Simulation summary

compound & system & theory & remark & result \\
\hline
amorphous 2:3:1 indium-gallium-zinc oxide & O atom (bonded to 1 In and 2 Ga; 2.75 Å from the defect) at an O vacancy (charge +2; the missing O was bonded to 2 In and 2 Ga; nearest metals Ga at 2.4 Å, In at 2.5 Å, Ga at 2.6 Å, In at 2.9 Å and In at 3.6 Å) & LAK on r2SCAN geometries & such values missed their lab check; a learned potential made the glass & quadrupole coupling C_Q of ¹⁷O 3.68 MHz \\
a-In-Zn-O (cation ratio In:Zn = 5:1) & O atom (bonded to 3 In and 1 Zn; 3.02 Å from the defect) at an O vacancy holding one H (charge -1; as H on metal; the missing O was bonded to 3 In; nearest metals In at 1.8 Å, In at 2.1 Å, In at 2.4 Å, In at 3.4 Å and In at 3.6 Å) & r²SCAN & such values missed their lab check; a learned potential made the glass; it may ionize in a larger cell; metals trap two of the electrons, and in HSE06 such forms are almost never as stable as charge +1 & quadrupole coupling C_Q of ¹⁷O 1.16 MHz; field-gradient asymmetry η 0.84 \\
amorphous In-Zn oxide (In:Zn = 1:3) & O atom (bonded to 2 In and 2 Zn at 2.02 to 2.24 Å), defect-free, quenched sample 6 & r2SCAN with semicore states & such values missed their lab check; a learned potential made the glass & quadrupole coupling C_Q of ¹⁷O 1.97 MHz \\
a-In-Zn-O (cation ratio In:Zn = 1:2) & O atom (bonded to 3 In and 1 Zn; 3.55 Å from the defect) at interstitial H (charge +1; as a hydroxyl; nearest metals Zn at 2.3 Å, In at 2.7 Å, Zn at 2.8 Å, In at 2.9 Å and Zn at 3.0 Å) & LAK on r2SCAN geometries & such values missed their lab check; a learned potential made the glass; includes a lasting rearrangement of the glass & quadrupole coupling C_Q of ¹⁷O 2.57 MHz \\